Computed values

Calculations on monoclinic LiScBr₄ in P2/m, No. 10 with r²SCAN yield a theoretical E_gap of 2.77 eV.
Calculations on trigonal BaLa₂O₃ in P-3m1, No. 164 with HSEsol+SOC yield an electronic density of states near the Fermi level (within about 0.2 eV) of 0.249 states/eV per atom.
With PBEsol, we obtain for tetragonal MnCo₃Ga₄ in P4/mmm, No. 123 an electronic density of states near the Fermi level (within about 0.2 eV) of 0.435 states/eV per atom, a spin polarization near the Fermi level of 0.34 %, a Hill-averaged shear modulus G_H of 79.64 GPa, a polycrystalline Young's modulus (Hill) of 208.0 GPa, a c11 of 284.8 GPa and a c12 of 115.2 GPa.
Calculations on tetragonal CaLa₂InN in P4/mmm, No. 123 with PBEsol yield a lowest zone-centre optic mode frequency (negative when imaginary) of 40.94 1/cm, a basal-plane ρ_e-ph at 300 K of 79.64 μΩ-cm, a phonon-induced electrical resistivity in the c direction at 300 K of 75.64 μΩ-cm, a λ_e-ph of 0.335 and a mean free path l_e of conduction electrons at 300 K of 4.443 nm.
With PBEsol, we obtain for monoclinic InSbV₂O₈ in P2, No. 3 (remark: without LO-TO splitting) a highest-frequency Γ mode without LO–TO splitting of 909 1/cm.
With LDA, we obtain for triclinic SiAsS in P-1, No. 2 (remark: doubtful: it relaxed to a cell whose proportions differ from the given one's by over 8%) a bulk modulus B_0 of 28 GPa.
Calculations on tetragonal Cs₂RbTlCl₄ in I4/mmm, No. 139 with PBEsol+D3(BJ) yield a V/N of 35.7 Å³/atom.
With MACE-MPA-0 (machine-learned potential), we obtain for Ag2ZnSiO4 in I-42m a lowest zone-centre optic mode frequency (negative when imaginary) of 27.08 1/cm.
Calculations on tetragonal WPtCu in P4/nmm, No. 129 with r²SCAN yield an electronic density of states near the Fermi level (within about 0.2 eV) of 0.433 states/eV per atom.
With PET-MAD-S 1.6 (machine-learned potential), we obtain for tetragonal Ti₆Ga₂C in P4/mmm, No. 123 (uniaxial strain ε = +2% along [001]) a ΔE vs. the undeformed cell of 1.550 meV/atom and a stress along the uniaxial loading direction (positive for tension) of 1.645 GPa.
Calculations on monoclinic ordered AlP₀.₈Sb₀.₂ in Cm, No. 8 with HSE06 yield an average nearest-neighbor distance at the 4-coordinate Al site of 2.432 Å.
With PBEsol+U, we obtain for HgZn7Te8 in P3m1 a directionally averaged hole effective mass (harmonic mean) of 0.231 m_0.
Calculations on trigonal Sn₇Ge₃PbSi in P3m1, No. 156 (at a pressure of 1.5 GPa) with PET-OMat-S (machine-learned potential) (remark: without LO-TO splitting) yield a highest-frequency Γ mode without LO–TO splitting of 302 1/cm.
Calculations on orthorhombic Cd₂ZnSeTe₂ in C222, No. 21 with PET-OMAD-S (machine-learned potential) yield a ΔH_f of -0.35 eV atom⁻¹.
Calculations on VClBr3 in Pmn21 (at 4 GPa) with LDA+U yield a total magnetic moment per atom of 0.20 μB per atom.
With PBEsol, we obtain for orthorhombic Pb₄SnS₃Se₂ in Imm2, No. 44 (-1% equibiaxial strain in (100)) (remark: without LO-TO splitting) a highest-frequency Γ mode without LO–TO splitting of 219 1/cm.